First-principles data

* α-GeTe (space group R3m), (11-20) surface, 8.5 Å film: DFT-PBE electron affinity 4.06 eV [lab value: GeTe (R3m): electron affinity 4.2 eV (2e+20 carriers per cm³, from Al-Al2O3-GeTe junction, tunnelling)]
* Sr<sub>2</sub>ZrTiO<sub>6</sub> (space group I4/m), (100) slab, 11.4 Å slab: DFT-PBE electron affinity 3.06 eV
* GaAlO<sub>3</sub> (space group R-3), (11-20) slab, 9.8 Å slab: DFT (LDA) electron affinity 5.11 eV
* Ta<sub>2</sub>O<sub>5</sub> (space group Cmmm), (010) slab, 13.0 Å slab: PW91 electron affinity 4.70 eV [lab value: Ta2O5 (phase not stated): electron affinity 3.3 eV]
* SiGeO<sub>4</sub> (space group C222<sub>1</sub>), (110) slab, 5.0 Å slab: DFT-PBE (remark: doubtful: the cells may differ in a second way, such as a distortion that only some of them made, so their differences needn't come from the stated change) electron affinity 4.28 eV
* corundum-type In<sub>2</sub>O<sub>3</sub> (space group R-3c), (0001) slab, 4.8 Å slab: HSE06@PBE electron affinity 4.12 eV [lab value: In2O3 (Ia-3): electron affinity 4.5 eV]
* Ga<sub>2</sub>AsI (space group Cm), freestanding sheet, 1 ML: r2SCAN+D3(BJ) (remark: doubtful) electron affinity 4.32 eV
* CdGeN<sub>2</sub> (space group R3m), (11-20) slab, 10.0 Å slab: DFT (LDA) electron affinity 5.34 eV
* Al<sub>2</sub>AsP (space group Pmc2<sub>1</sub>), (010) slab, 20.4 Å slab: DFT-PBEsol electron affinity 4.07 eV
* B<sub>4</sub>N<sub>3</sub>P (space group Cm), (010) slab, 5.4 Å slab: DFT-PBEsol electron affinity 3.17 eV
* cubic K<sub>2</sub>SiF<sub>6</sub>, (110) slab, 8.6 Å slab: DFT-PBEsol electron affinity 1.44 eV
* HfSnZr<sub>2</sub>O<sub>8</sub>, freestanding sheet: DFT-r2SCAN electron affinity 4.96 eV
* CuAlTe2 (space group I-42d), (110) surface, 6.5 Å film: PBEsol+D3 electron affinity 4.88 eV
* Al<sub>2</sub>NP (space group P-4m2), (100) slab, 5.3 Å slab: DFT-r2SCAN electron affinity 4.24 eV
* Y2O3 (space group R-3c), (0001) surface, 5.1 Å film: optB86b-vdW electron affinity 1.79 eV [lab value: Y2O3 (Ia-3): electron affinity 1.84 eV]
* Ge<sub>2</sub>SiN<sub>4</sub> (space group P2<sub>1</sub>/m), (010) slab, 7.6 Å slab: DFT-PBE electron affinity 4.93 eV